Task: estimate the r2SCAN with HSE06 band edges result for the V(Y) defect in orthorhombic O6 Sc1 Y3 in No. 36 (Wyck. 8b, frac. coords. 0.2 0.39 0.05).
Answer: zero phonon line (electron capture at charge -1) 3.30 eV and relaxation energy (electron capture at charge -1) 3.45 eV

Task: estimate the r2SCAN with HSE06 band edges result for the Ho(i) defect in orthorhombic Cu1 Ho1 S2 in No. 62 (remark: 4f levels left out).
Answer: transition level above valence band (+3/+2) 1.66 eV, transition level below conduction band (+3/+2) 0.97 eV, transition level above valence band (+2/+1) 2.15 eV, transition level below conduction band (+2/+1) 0.47 eV, transition level above valence band (+1/0) 2.37 eV and transition level below conduction band (+1/0) 0.26 eV